amorphous 3:1:2 indium-gallium-zinc oxide, Zn atom (bonded to 5 O; to 4 O without the defect; 2.15 Å from the defect) at an O vacancy (charge +2; the missing O was bonded to 2 In and 2 Zn; nearest metals Zn at 2.1 Å, In at 2.4 Å, In at 2.5 Å, Zn at 2.5 Å and In at 3.2 Å) | r²SCAN (remark: such values missed their lab check; a learned potential made the glass) | ⁶⁷Zn NMR quadrupolar coupling parameter C_Q: 13.5 MHz | quadrupolar asymmetry: 0.83
t-phase HfO2 (P42/nmc) with 6.25% Sc (cation-site basis) and 1.56% compensating O vacancies (O-site basis), epitaxially strained to the (001) plane of the polar phase at -3% biaxial strain, in its own lowest-energy orientation, single Hf30Sc2O63 SQS | r²SCAN (remark: not checked against measurements; the tetragonal cell has distorted in this method) | computed bandgap (counting any defect levels): 4.66 eV
β-Si3N4 (P63/m), Ir on Si's site | DD-RSH-CAM | emission FWHM at room temperature for electron capture in charge state 0: 0.69 eV
CCCCC(ads) → CCC(ads) + C2(ads) on Ir(211) | r2SCAN+rVV10//rev-vdW-DF2 (remark: not checked against measurements) | energy of reaction with all species adsorbed separately: -0.92 eV
the first transition state in the aqueous cleavage of the In-As bond of In(OH)2(H2O)-AsH2 (a cluster model of InAs) by HF2⁻, 3 further explicit waters, etchant at 1 mol/L, a path on which the metal first binds the new group; at this point: In-F forms | ωB97M-V/SMD//B3LYP-D4 | Wiberg bond index of the In–As bond to the leaving group: 0.99 | IAO charge on the central In atom: 1.30 e | IAO atomic charge on the departing As atom: -0.12 e | Wiberg index of the developing In···F bond: 0.13
4H-SiC (P63mc), Se on C's site, in its lowest form at each charge | HSE (remark: not checked against measurements) | lowest of the three principal elastic dipole components, charge +2, Fermi level pinned to the VBM (positive = lattice dilation): 12.7 eV | middle eigenvalue of the elastic dipole tensor, charge state +2, EF at the valence band maximum (positive for lattice expansion): 22.0 eV | maximum eigenvalue of the elastic dipole tensor Pij for q = +2 and EF = E_VBM (positive = expansive): 22.0 eV
amorphous Al2O3 bearing 7.2 fluorine atoms per square nanometer, Cl atom (bonded to B, and to Al of the surface; Cl-B 1.88 Å, Cl-surface Al 2.59 Å) of intact adsorbed BCl3, coverage 0.90 × 10¹⁴ cm⁻² | r2SCAN+rVV10 (remark: one small patch, and a learned potential made the glass; the surface is metastable, as it has a lower form; partly dissociated, with a bond stretched by over 18%; at best metastable, as a reacted form is lower; a bond of the surface opens) | height h above the top non-H atom of the adsorbate-free slab: 2.0 Å
InGaZnO4 (amorphous, low density, 5.24 g/cm³), O atom (bonded to 2 In and 2 Zn; 3.70 Å from the defect) at an O vacancy holding one H (charge +1; as H on metal; the missing O was bonded to 2 In and 2 Zn; nearest metals In at 2.0 Å, Zn at 2.2 Å, In at 2.2 Å, Zn at 2.3 Å and Ga at 3.4 Å) | HSE06 on r2SCAN geometries (remark: such values missed their lab check; a learned potential made the glass) | NQCC C_Q for ¹⁷O: 2.68 MHz